DFT results

| formula | symmetry | method | ΔE_f [eV atom⁻¹] | experiment |
|---|---|---|---|---|
| ordered Zr0.5Ti0.5RuIrAl | P-4m2, No. 115 | HSE06 | -1.19 | - |
| Sc9Al3O2 | P-3m1, No. 164 | r2SCAN | -1.18 | - |
| Y4C7 | P21/c, No. 14 | r2SCAN | -0.45 | - |
| LiCoAs | P4/nmm, No. 129 | r2SCAN | -0.47 | - |
| ZnGa2ON2 | P3m1, No. 156 | HSE06 | -0.87 | - |
| Nd2Co3Al9 | Cmcm | r2SCAN | -0.49 | - |
| ZrF4·3H2O | P-1, No. 2 | r2SCAN+rVV10 | -2.17 | ZrF4(H2O)3 (phase not stated): formation enthalpy = -2819.8 kJ/mol (298 K) |
| Al3(As4O6)(AsO4)3 | P-43n, No. 218 | r2SCAN | -1.83 | - |